DFT results

1. YMoN₃ [C2/c, monoclinic]: HSE06 enthalpy of formation -0.94 eV atom⁻¹
2. MgAl₂Ge₂ [P3̄m1, trigonal]: r²SCAN enthalpy of formation -0.13 eV atom⁻¹
3. La₁₁ScIn₈Ga₁₂O₄₈ [C2, monoclinic]: r2SCANh enthalpy of formation -2.72 eV atom⁻¹
4. Mg₈Hg₈Si₁₆BiAs₃₁ [P1, triclinic]: r2SCANh enthalpy of formation -0.23 eV atom⁻¹